First-principles data

PET-OMat-S (machine-learned potential) gives Na₃Ag₃Zn₂NiO₆ [P31m] a softest optical mode frequency at q = 0 (negative if unstable) of 31.91 cm⁻¹. SevenNet-l3i5 (machine-learned potential) gives SnGeP₂ [I4̄2d] (remark: doubtful: it relaxed to a cell whose proportions differ from the given one's by over 8%) a softest optical mode frequency at q = 0 (negative if unstable) of -28.80 cm⁻¹. DFT (PBEsol) predicts that InAl4N2As3 [I-4m2] has a softest optical mode frequency at q = 0 (negative if unstable) of 41.75 cm⁻¹. MACE-MPA-0 (machine-learned potential) gives intermetallic Ta₅Mo₂ [C2/m] a softest optical mode frequency at q = 0 (negative if unstable) of 90.41 cm⁻¹. rigid-ion Morse (force field) gives NiO (nickel oxide) [Fm3̄m] ((001) in-plane biaxial strain of +1.6%, no out-of-plane cell relaxation) (remark: not the ground state) a softest optical mode frequency at q = 0 (negative if unstable) of 300.1 cm⁻¹. vdW-DF-C09 gives C2H3P [Cmc21] (at 1.5 GPa) a softest optical mode frequency at q = 0 (negative if unstable) of 95.57 cm⁻¹. WC predicts that a sheet of NbS2 (+2% uniaxial strain in its plane, at right angles to a shortest lattice vector, other dimensions held) has a softest optical mode frequency at q = 0 (negative if unstable) of 205.7 cm⁻¹. PET-OMat-S (machine-learned potential) gives Pb₃Hf₂S₇ (lead hafnium sulfide) [I4/mmm] a softest optical mode frequency at q = 0 (negative if unstable) of -104.5 cm⁻¹. GFN1-xTB (tight binding) predicts that Pb4ZnSeTe4 [I4/mmm] has a softest optical mode frequency at q = 0 (negative if unstable) of -80.30 cm⁻¹. PET-OMat-S (machine-learned potential) gives intermetallic Zr₃Rh₂PdAl₃ [P6̄2m] a softest optical mode frequency at q = 0 (negative if unstable) of 103.2 cm⁻¹. r2SCAN meta-GGA predicts that HfTi₃C₂N₂ [R3̄m] has a softest optical mode frequency at q = 0 (negative if unstable) of 124.5 cm⁻¹. rVV10 predicts that CFN [Imm2] has a softest optical mode frequency at q = 0 (negative if unstable) of 131.0 cm⁻¹. HSE06 hybrid DFT predicts that Hf₂Ga₂C (hafnium gallium carbide) [R3̄m] has a softest optical mode frequency at q = 0 (negative if unstable) of 72.00 cm⁻¹. MACE-MPA-0 (machine-learned potential) predicts that NiPtOCl₂ [C2/c] (remark: doubtful: it relaxed to a cell whose proportions differ from the given one's by over 8%) has a softest optical mode frequency at q = 0 (negative if unstable) of 43.84 cm⁻¹. SevenNet-l3i5 (machine-learned potential) gives PbNb2S6 [P-31m] a softest optical mode frequency at q = 0 (negative if unstable) of 23.10 cm⁻¹. MACE-MPA-0 (machine-learned potential) predicts that Mg₂Ta₂O₇ (magnesium tantalum oxide) [C2/m] has a softest optical mode frequency at q = 0 (negative if unstable) of 51.30 cm⁻¹. HSE06 hybrid DFT predicts that TiSiC₂ [P4̄m2] has a softest optical mode frequency at q = 0 (negative if unstable) of 277.3 cm⁻¹. DFT (PBEsol) gives ZnRhSi₂ (zinc rhodium silicide) [Pmmn] a softest optical mode frequency at q = 0 (negative if unstable) of 81.90 cm⁻¹. PET-MAD-S 1.6 (machine-learned potential) gives LiTaF₆ (lithium tantalum fluoride) [P4₂/mcm] a softest optical mode frequency at q = 0 (negative if unstable) of -146.3 cm⁻¹. MACE-MPA-0 (machine-learned potential) predicts that Sc4RuNi2Zn [R-3m] has a softest optical mode frequency at q = 0 (negative if unstable) of 87.19 cm⁻¹. SevenNet-l3i5 (machine-learned potential) predicts that W2HfVN4 [R3m] (remark: doubtful: it relaxed to a cell whose proportions differ from the given one's by over 8%) has a softest optical mode frequency at q = 0 (negative if unstable) of -186.9 cm⁻¹. SevenNet-0+D3(BJ) (machine-learned potential) predicts that C₄H₂N₂O₄ [P2₁/c] (pressurized to 1.5 GPa) has a softest optical mode frequency at q = 0 (negative if unstable) of 88.93 cm⁻¹. PET-OMat-S (machine-learned potential) predicts that Na2InBiI6 [R3] has a softest optical mode frequency at q = 0 (negative if unstable) of 29.12 cm⁻¹. r2SCAN meta-GGA gives Y2Fe2O5 [P42/m] (remark: doubtful) a softest optical mode frequency at q = 0 (negative if unstable) of -1653 cm⁻¹.